(001)-oriented ZrCuSi surface [No. 62], thickness t = 3.6 Å by r2SCAN => density of states within about 0.2 eV of the Fermi level 0.707 states/eV per atom
TiCo5 [Cmmm] by optB88-vdW => density of states within about 0.2 eV of the Fermi level 1.017 states/eV per atom, spin polarisation near the Fermi level -46.96 %, largest spin moment on one atom 1.303 μB
(010)-oriented Pd$_2$B surface [No. 58], thickness t = 5.1 Å by SG4 (remark: doubtful) => density of states within about 0.2 eV of the Fermi level 0.503 states/eV per atom
vanadium(III) oxyfluoride (VOF) [No. 92], (001)-oriented surface, thickness t = 9.1 Å by WC => density of states within about 0.2 eV of the Fermi level 0.582 states/eV per atom, spin polarisation near the Fermi level 100 %, largest spin moment on one atom 1.900 μB
Cu2InSn [Pmmn], (001) surface, 7.1 Å film by HSE06 (remark: doubtful) => density of states within about 0.2 eV of the Fermi level 0.293 states/eV per atom
tetragonal NdRh₂Ge₂ [I4/mmm, No. 139] by MS1 => density of states within about 0.2 eV of the Fermi level 0.537 states/eV per atom, spin polarisation near the Fermi level 29.99 %, largest spin moment on one atom 2.723 μB [measured: ordered moment 3.02 μB (for Nd)]
(001)-oriented Ti$_2$NbIn surface [No. 63], thickness t = 7.1 Å by AM05 => density of states within about 0.2 eV of the Fermi level 1.495 states/eV per atom
(11$\bar{2}$0)-oriented Ta$_2$W surface [No. 164], thickness t = 9.1 Å by HSE06 => density of states within about 0.2 eV of the Fermi level 0.775 states/eV per atom
(001)-oriented Ni$_4$Au$_2$Si$_7$ surface [No. 12], thickness t = 7.5 Å by LDA => density of states within about 0.2 eV of the Fermi level 0.482 states/eV per atom
(100)-oriented AuCu$_5$ surface [No. 65], thickness t = 11.0 Å by HSE06 => density of states within about 0.2 eV of the Fermi level 0.217 states/eV per atom
Ti$_2$W$_3$, (0001)-cut slab, approximately 9 Å thick, {111} in cubic notation by v2-sregTM => density of states within about 0.2 eV of the Fermi level 1.265 states/eV per atom
(110)-oriented HfIrCoAl surface [No. 216], thickness t = 8.7 Å by HSE06 => density of states within about 0.2 eV of the Fermi level 0.268 states/eV per atom, spin polarisation near the Fermi level 50.42 %, largest spin moment on one atom 1.634 μB
(10$\bar{1}$0)-oriented PtNi$_3$ surface [No. 166], thickness t = 6.8 Å by BEEF-vdW => density of states within about 0.2 eV of the Fermi level 1.680 states/eV per atom, spin polarisation near the Fermi level -74.73 %, largest spin moment on one atom 0.815 μB
Hf$_2$Au$_3$, (110)-cut slab, ca. 7 Å thick by r2SCAN => density of states within about 0.2 eV of the Fermi level 0.760 states/eV per atom
(11$\bar{2}$0)-oriented La$_2$Rh surface [No. 166], thickness t = 10.6 Å by r2SCAN => density of states within about 0.2 eV of the Fermi level 0.930 states/eV per atom
Ru5Ni2 [R-3m], (10-11) surface, 11.4 Å film by PBEsol => density of states within about 0.2 eV of the Fermi level 1.318 states/eV per atom
Mg$_3$Ir$_2$PtIn$_3$ [No. 189] by r2SCAN => density of states within about 0.2 eV of the Fermi level 0.414 states/eV per atom
(10$\bar{1}$0)-oriented CuAuO$_2$ surface [No. 194], thickness t = 12.9 Å by r2SCAN+D4 => density of states within about 0.2 eV of the Fermi level 0.383 states/eV per atom, spin polarisation near the Fermi level -0.29 %, largest spin moment on one atom 0.906 μB
(100)-oriented Fe$_4$Pt$_2$Pd$_3$ surface [No. 12], thickness t = 8.0 Å by LDA => density of states within about 0.2 eV of the Fermi level 1.147 states/eV per atom, spin polarisation near the Fermi level -64.74 %, largest spin moment on one atom 3.058 μB
(110)-oriented Sc$_3$Ru$_2$Ni surface [No. 123], thickness t = 6.7 Å by r2SCAN => density of states within about 0.2 eV of the Fermi level 0.764 states/eV per atom
(001)-oriented Mg$_3$PdAu surface [No. 63], thickness t = 9.4 Å by r2SCAN => density of states within about 0.2 eV of the Fermi level 0.380 states/eV per atom
(110)-oriented TaNi$_5$ surface [No. 12], thickness t = 12.8 Å by r2SCAN => density of states within about 0.2 eV of the Fermi level 0.842 states/eV per atom
ditantalum silicide (Ta$_2$Si) [No. 62], (100)-oriented surface, thickness t = 13.4 Å by PBEsol => density of states within about 0.2 eV of the Fermi level 0.598 states/eV per atom
MgAu2Bi [P4/mmm] by BEEF-vdW => density of states within about 0.2 eV of the Fermi level 0.322 states/eV per atom, mean Fermi velocity 9.063 10⁵ m/s